{"compound": "ferroelectric H2O4PRb", "space_group": "No. 43", "method": "r²SCAN", "remark": "signs depend on the cell's orientation", "piezoelectric stress coefficient (e15) [C/m²]": 0.00, "piezoelectric stress coefficient (e24) [C/m²]": 0.01, "piezoelectric stress coefficient (e31) [C/m²]": 0.10, "piezoelectric stress coefficient (e32) [C/m²]": 0.08, "piezoelectric stress coefficient (e33) [C/m²]": -0.05}
{"compound": "Ga2SeS2", "space_group": "Cc", "method": "r²SCAN", "remark": "signs depend on the cell's orientation", "piezoelectric stress coefficient (e31) [C/m²]": -0.09, "piezoelectric stress coefficient (e32) [C/m²]": -0.20, "piezoelectric stress coefficient (e33) [C/m²]": 0.20, "piezoelectric stress coefficient (e35) [C/m²]": -0.05}